First-principles data

[PBEsol] c-boron arsenide, cobalt interstitial, q = +1, 2 unpaired spins (remark: from a small supercell, whose images affect the defect strongly): on-site force constant of Co (in any direction) = 8.0 eV/Å²